DFT results

Task: estimate the DD-r2SCAN result for an interstitial nitrogen atom in 4H-silicon carbide [P6_3mc, No. 186] (spin-polarized, total moment 1 μB at charge state 0 and 0 μB at charge state -1, not the lowest-energy structure but a metastable one at charge state -1) (remark: such barriers missed their lab check, and real ones can be far lower).
Answer: classical capture barrier from the configuration-coordinate curves (electron capture at charge 0) 0.04 eV, Marcus capture barrier (electron capture at charge 0) 0.00 eV and Marcus capture barrier (hole capture at charge -1) 0.76 eV

Q: What does LAK + Landauer transport give for S substituting for Ru at the Σ3 (111)[1-10] symmetric tilt grain boundary in CsCl-type RuAl (3.24 solute atoms per nm²) (remark: the same calculation in r2SCAN missed its lab check on pure metals' clean boundaries; may not be converged)?
A: The specific resistance added to the clean boundary's is 0.85 fΩ m², the specific resistance is 2.37 fΩ m², the mean electron reflection probability is 76.7 % and the Landauer conductance per area is 0.3232 ×10¹⁵ S/m².

Task: estimate the optB88-vdW//rev-vdW-DF2 result for the reaction Al(CH3)2* → Al(CH3)* + CH3* on Ru(10-15) (remark: the same calculation in rev-vdW-DF2 missed its lab check).
Answer: activation barrier from the adsorbed reactant 0.02 eV

Task: estimate the hybrid DFT (HSE06) result for free-standing 2H-MoSe2 monolayer with an adsorbed H atom (remark: the same atoms are lower as another defect; not checked against measurements).
Answer: formation energy when neutral (from H2 gas) 1.75 eV

Q: What does DD-r2SCAN give for silicon-site palladium in zinc-blende SiGe [F-43m, No. 216] (atomically ordered alloy, net magnetization 1 μB/cell (q = -1), 0 μB/cell (q = -2)) (remark: the spin is unsure; such values missed their lab check)?
A: The vertical photoionization energy (electron release from charge -2) is 0.20 eV and the vertical emission energy if radiative (hole capture at charge -2) is 0.90 eV.

Task: estimate the RPBE//rev-vdW-DF2 result for O-precovered Ir(211) (5.5 O per nm²) with adsorbed CCHCHC (1.09 nm² surface supercell) (remark: the same calculation in rev-vdW-DF2 missed its lab check on clean surfaces).
Answer: formation energy (against CH4(g) and H2(g)) 5.81 eV and change in adsorption energy from the clean surface (positive if weaker) 0.72 eV

Q: What does r2SCAN ΔSCF give for a Ga atom (neighbours O at 1.94, 1.99, 1.99, 2.11 and 2.13 Å; H at 1.71 Å; nearest metal Ga at 2.87 Å; 1.71 Å from the defect) at an O vacancy holding two H (charge 0; as two H on metals; the missing O was bonded to 2 In and 1 Ga; nearest metals In at 1.8 Å, Ga at 2.1 Å, In at 2.4 Å, Ga at 3.1 Å and Zn at 3.4 Å) in amorphous InGaZnO_x (In/Ga/Zn molar ratio 3/1/2) (remark: not checked against measurements; a learned potential made the glass; includes a lasting rearrangement of the glass)?
A: The core-level Ga 2p binding-energy shift (relative to its element's mean in the defect-free film) is -0.22 eV.

Task: estimate the DFT (r2SCAN) result for a Ga atom (neighbours O at 1.83, 1.84 and 1.89 Å; H at 1.65 Å; nearest metal Ga at 3.06 Å; 1.65 Å from the defect) at an O vacancy holding two H (charge 0; as two H on metals; the missing O was bonded to 1 In, 1 Ga and 2 Zn; nearest metals Ga at 1.9 Å, Zn at 2.1 Å, Zn at 3.1 Å, In at 3.3 Å and In at 3.4 Å) in InGaZnO4 quenched into the amorphous state at 270 K ps⁻¹ (remark: not checked against measurements; a learned potential made the glass; includes a lasting rearrangement of the glass; with the core hole its sign may differ).
Answer: initial-state Ga 1s binding-energy shift (relative to its element's mean in the defect-free film) 0.25 eV and initial-state Ga 1s binding-energy shift (relative to the same atom without the defect) -0.08 eV